Simulation summary

Q: What does transition-state theory on r2SCAN+rVV10 give for the reaction Ru(EtCp)2 → C14H17Ru* + H* (by C-H scission; Ru(EtCp)2 = bis(ethylcyclopentadienyl)ruthenium) on clean copper (100) surface (lateral cell area 1.01 nm², under 10 Pa of gas) (remark: this method missed its lab check on sticking probabilities; assumes that the H is carried off; crowded by its periodic images)?
A: The log10 of the site-normalized net reaction rate in s⁻¹ at 150 °C, with competing channels neglected is 1.6, the log10 of the site-normalized net reaction rate in s⁻¹ at 250 °C, with competing channels neglected is 1.8, the log10 of the site-normalized net reaction rate in s⁻¹ at 350 °C, with competing channels neglected is 1.4 and the log10 of the site-normalized net reaction rate in s⁻¹ at 450 °C, with competing channels neglected is 1.2.

Q: What does transition-state theory on rev-vdW-DF2//r2SCAN+rVV10 give for the reaction O-H* + HfCl4 → O-HfCl3* + HCl at a full inhibitor layer of butanethiol (bound by BuSH + NH2* → C4H9S* + NH3; 3.8 per nm²), less one molecule per cell, on amine-functionalized monoclinic HfO2(001) bearing 3.8 bridging NH2 and 3.8 bridging OH groups per square nanometer (lateral cell area 1.06 nm², under 10 Pa of gas) (remark: not checked against measurements; no saddle was found; the products lie above the transition state; the slab has a lower form; with estimated vibrations)?
A: The log10 of the site-normalized net reaction rate in s⁻¹ at 150 °C, with competing channels neglected is -2.3, the log10 of the site-normalized net reaction rate in s⁻¹ at 250 °C, with competing channels neglected is 1.3 and the log10 of the site-normalized net reaction rate in s⁻¹ at 350 °C, with competing channels neglected is 3.5.